Calculated properties

compound; system; method; remark; result
CH₃OH(ads) → CH₃O(ads) + H(ads) on Mo(321) at a CO precoverage of 9.0 nm⁻²; lateral cell area: 1.11 nm²; rev-vdW-DF2; "this method missed its lab check on clean surfaces' barriers; the layer has a lower arrangement that the search missed; the layer rearranges into a higher form than its reference, and a lower one may exist; the search may have missed a lower arrangement of the layer"; "activation barrier from the adsorbed reactant 0.75 eV; energy of the transition state less that on the clean surface, both relative to the gas 0.30 eV"
surface reaction NH₃* → NH₂* + H* on the (211) face of iridium at an initial methylcyclopentadienyl (MeCp) coverage of 1.6 nm⁻²; lateral cell area: 1.82 nm²; optB88-vdW//rev-vdW-DF2; the same calculation in rev-vdW-DF2 missed its lab check on clean surfaces' barriers; "activation barrier from the adsorbed reactant 0.96 eV; reverse activation barrier from the separately adsorbed products 1.62 eV"